{"formula": "RuRh4Al5", "sg": "P4/mmm", "xc": "r2SCAN+rVV10", "enthalpy of formation [eV per atom]": -1.09}
{"formula": "Rb2SnGeSbBi", "sg": "Cm", "xc": "r2SCAN", "enthalpy of formation [eV per atom]": -0.32}